crystal & theory & interfacial separation [Å] \\
\hline
film of Ni(001) on matlockite-structured LaOCl(001) & r2SCAN+rVV10 & 2.04 \\